DFT results

compound; symmetry; method; result
RbAcZnTe3; P21/m; r²SCAN+rVV10; "electrons per atom (filled shells, Rb 4p) 6.0; band centre from the valence band top (filled shells, Rb 4p) -10.78 eV; electrons per atom (filled shells, Zn 3d) 10; band centre from the valence band top (filled shells, Zn 3d) -6.74 eV; electrons per atom (filled shells, Ac 6d) 1.9; electrons per atom (filled shells, Ac 5f) 0.5"
holmium nickel arsenide Ho2Ni12As7; P-6; r²SCAN; "electrons per atom (filled shells, Ho 5d) 2.4; electrons per atom (filled shells, Ni 3d) 8.9; band centre from the Fermi level (filled shells, Ni 3d) -2.14 eV; electrons per atom (filled shells, As 4s) 1.6; band centre from the Fermi level (filled shells, As 4s) -12.66 eV; electrons per atom (filled shells, As 4p) 3.8"